Q: What does r2SCAN+rVV10 give for the polar Pca2₁ phase of Hf0.25Zr0.75O2 with 6.25 cat.% Al and compensating vacancies on 1.56% of O sites (stress-free, one quasi-random Zr23Hf7Al2O63 cell, single domain, axis 1 the long one and 3 along the polarization as counted from fluorite)?
A: The C33 (clamped-ion) is 443 GPa.